Computed values

zinc diphosphide [Pna21, orthorhombic], (110) surface, top layer Zn, then ZnP2, from the bulk band edges
functional: DFT (r2SCAN)
E_vac − E_CBM: 3.51 eV

SrPdO3 [C2221, orthorhombic], (111) surface, top layer O, then SrO, from the bulk band edges
functional: DFT (r2SCAN)
E_vac − E_CBM: 3.94 eV

SrIrTeO6 [P312, trigonal], (0001) surface, top layer half a layer of Sr, then 3 O, from the bulk band edges
functional: DFT (r2SCAN)
E_vac − E_CBM: 2.54 eV

post-perovskite magnesium metagermanate [Cmcm, orthorhombic], (021) surface, top layer half a layer of Ge, then O, from the bulk band edges
functional: hybrid DFT (HSE06)
E_vac − E_CBM: 3.43 eV

double perovskite tricalcium tellurate, (10-1) surface, top layer O, then O, O and Ca, from the bulk band edges
functional: hybrid DFT (HSE06)
E_vac − E_CBM: 1.98 eV

Ge5Si11 [P1], (031) surface, ending in Ge5Si11 over Ge5Si11, from the bulk band edges
functional: DFT (r2SCAN)
E_vac − E_CBM: 4.23 eV

ordered Ga0.5Al1.5O3 [R-3, rhombohedral], (0001) surface, top layer Ga, then 3 O, from the bulk band edges
functional: DFT (r2SCAN)
E_vac − E_CBM: 0.74 eV

Al2BiAs [I-42d, tetragonal], (110) surface, top layer Al, then BiAs, from the bulk band edges
functional: hybrid DFT (HSE06)
E_vac − E_CBM: 3.64 eV

ZrSnS3 [Pnma], (101) surface, ending in Sn over S and S, from the bulk band edges
functional: r2SCAN+rVV10
E_vac − E_CBM: 4.02 eV

RbPbIO6 [P6322, hexagonal], (10-10) surface, top layer Pb (out of PbI), then 2 O, 2 O, I (out of PbI) and 2 O, from the bulk band edges
functional: DFT (r2SCAN)
E_vac − E_CBM: 4.48 eV

BaSe [Pm-3m], (110) surface, ending in BaSe over BaSe, from the bulk band edges
functional: hybrid DFT (HSE06)
E_vac − E_CBM: 2.26 eV
measured: BaSe (cubic, Fm-3m): electron affinity = 0.95 eV (298 K)

barium zinc diphosphate [P-1, triclinic], (001) surface, top layer BaO, then 2 O, from the bulk band edges
functional: DFT (r2SCAN)
E_vac − E_CBM: 0.92 eV

Ca2CoWO6 [P21/c, monoclinic], (001) surface, top layer Ca2O2, then 2 O, from the bulk band edges
functional: r2SCAN+U
E_vac − E_CBM: 1.44 eV

CaAl2Se2S2 [Cccm], (011) surface, ending in SeS over Al, from the bulk band edges
functional: hybrid DFT (HSE06)
E_vac − E_CBM: 2.79 eV

CdGaSbSe [R3m, rhombohedral], (11-20) surface, top layer CdGaSbSe, then CdGaSbSe, from the bulk band edges
functional: r2SCAN+rVV10
E_vac − E_CBM: 4.38 eV

KC6HO4Cl2·2H2O [P21/c], (011) surface, ending in H (out of CHO) over O (out of CHO), H2Cl (out of C2H2OCl), H, half a plane of O, C2O (out of C2H2OCl), HO, CH (out of CHO), C, 2 O, HO, C2HCl, CO (out of CHO) and KO, from the bulk band edges
functional: r2SCAN+rVV10
E_vac − E_CBM: 4.40 eV

ordered CdTe0.25Se0.75 [Pmm2, orthorhombic], (001) surface, top layer half a layer of Cd, then 2 Se, from the bulk band edges
functional: r2SCAN+rVV10
E_vac − E_CBM: 4.61 eV

RbZn2(HPO4)(PO4) [P-1], (010) surface, ending in H over ZnO2, from the bulk band edges
functional: hybrid DFT (HSE06)
E_vac − E_CBM: 1.47 eV

Sr2AlGeP [P21/m], (001) surface, ending in Sr over Ge, from the bulk band edges
functional: hybrid DFT (HSE06)
E_vac − E_CBM: 1.49 eV

dibismuth tricarbonate [I213, cubic], (111) surface, top layer 3 O, then 3 O and 3 O, from the bulk band edges
functional: DFT (r2SCAN)
E_vac − E_CBM: 3.15 eV

BiSbS3 [Pnma], (100) surface, ending in S over Sb, from the bulk band edges
functional: hybrid DFT (HSE06)
E_vac − E_CBM: 4.26 eV

Li2Ag4P6O18·2H2O [P-1, triclinic], (100) surface, top layer AgO2, then H, from the bulk band edges
functional: hybrid DFT (HSE06)
E_vac − E_CBM: 2.66 eV

Cs2LiVO4 [Cmc21, orthorhombic], (010) surface, top layer Cs, then Cs and O, from the bulk band edges
functional: hybrid DFT (HSE06)
E_vac − E_CBM: -0.70 eV

columbite-type nickel(II) metavanadate, (110) surface, top layer VO, then O, from the bulk band edges
functional: r2SCAN+U
E_vac − E_CBM: 6.28 eV

LuCu2O4 [C2/c, monoclinic], (111) surface, top layer O, then LuO, from the bulk band edges
functional: DFT (r2SCAN)
E_vac − E_CBM: 5.04 eV

Pd2US4 [I41/a, tetragonal], (101) surface, top layer S, then 3 Pd, from the bulk band edges
functional: DFT (r2SCAN)
E_vac − E_CBM: 4.85 eV

LaY3Se6 [P21/m], (30-1) surface, ending in Se over 2 Se, from the bulk band edges
functional: hybrid DFT (HSE06)
E_vac − E_CBM: 4.79 eV

SrAg2SiSe2S2 [C2, monoclinic], (100) surface, top layer Ag, then SeS, from the bulk band edges
functional: DFT (r2SCAN)
E_vac − E_CBM: 3.72 eV

Ba4CaS5 [R-3m], (10-110) surface, ending in Ba4CaS5 over Ba4CaS5, from the bulk band edges
functional: r2SCAN+rVV10
E_vac − E_CBM: 2.21 eV

Ca2MoO4 [Pbca, orthorhombic], (100) surface, top layer O, then O and Ca2Mo, from the bulk band edges
functional: r2SCAN+U
E_vac − E_CBM: 2.55 eV

gallium orthotantalate [Cmmm, orthorhombic], (010) surface, top layer O, then GaTaO2, from the bulk band edges
functional: DFT (r2SCAN)
E_vac − E_CBM: 4.96 eV

arsenopyrite-type rhodium diphosphide, (010) surface, top layer P, then Rh, from the bulk band edges
functional: DFT (r2SCAN)
E_vac − E_CBM: 5.14 eV